Computed values

Compound & Space group & System & Functional & Result \\
\hline
AgNa$_{5}$As$_{2}$S$_{8}$ & Pm & under uniaxial strain of -1.5% in the [010] direction & PBEsol & reciprocal of the direction-averaged inverse hole effective mass 1.175 m0; ΔE vs. the undeformed cell 0.699 meV per atom; axial stress under uniaxial loading (tensile positive) -0.506 GPa \\
Co$_{3}$NbGe$_{2}$ & P6$_{3}$/mmc & - & AM05 & net magnetization 0.0 Bohr magnetons per atom \\